DFT results

Crystal	Symmetry	System	Theory	Result
intermetallic LuYIn4Ga2	Pmm2, #25	(001)-plane biaxial strain: +2%	DFT-PBEsol	cell parameter a 4.458 Å; lattice constant b 4.539 Å; unit-cell edge length c 8.768 Å; theoretical density 8.074 g cm⁻³; mean nearest-neighbour distance 3.098 Å; min. Y–1NN distance 3.078 Å
intermetallic NaMg14V	P-6m2, #187	(0001)-plane biaxial strain: -0.8%	DFT-PBEsol	cell parameter a 6.287 Å; unit-cell edge length c 10.29 Å; theoretical density 1.953 g cm⁻³; mean nearest-neighbour distance 3.073 Å; min. Mg–1NN distance 3.037 Å; maximum first-shell bond length around magnesium 3.248 Å